rev-vdW-DF2 predicts that an ordered monolayer of the aminosilane C10H17NSi (O-H* + R-SiMe2(NMe2) → O-SiMe2R* + HNMe2, R = phenyl) on β-Si₃N₄(0001) (6.0 OH/nm², 6.0 NH/nm²) (packing density 2 molecules/nm², 1 per supercell) (remark: this kind of calculation missed its lab check; such tilts were far too large) has a chain tilt θt away from the perpendicular to the surface of 57 °.